First-principles data

hexagonal Sn4Zr5 (P63/mcm)
functional: DFT (LDA)
magnetic moment: 0.00 μB per atom

orthorhombic MoTa3S8 (Pma2)
functional: r²SCAN+rVV10
average volume per atom: 19.5 Å3/atom

rhombohedral Sn3Ir4LaSb9 (R3)
functional: DFT-HSE06
calculated direct gap Eg^dir: 0.79 eV
calculated Eg^SOC: 0.49 eV

cubic CdAg2O4(210) (Fd-3m)
functional: DFT-r2SCAN
remark: perhaps lowered by a distortion
surface energy γ: 0.56 J m⁻²

cubic Zr2Gd2O7 (Fd-3m)
functional: r²SCAN, with HSE06's ε∞
highest zone-centre vibrational frequency including the LO shift: 769 cm-1

Hg9Cd9Zn2Te4S16 (P2)
functional: DFT-HSE06
calculated bandgap: 0.99 eV

β-Ca2SiO4 (P21/c), site: Ca2
functional: r²SCAN+U ΔSCF, scaled to measurement
Ce³⁺ 4f→5d_1 excitation energy: 3.46 eV
emission energy Eem of the 5d → 4f transition of Ce³⁺: 2.91 eV

hexagonal SrLiAs (P63/mmc)
functional: DFT-r2SCAN
calculated density: 3.95 g/cm³
decomposition energy ΔEd (compound minus competing phases): -65 meV atom⁻¹
atomisation energy per atom: 3.29 eV per atom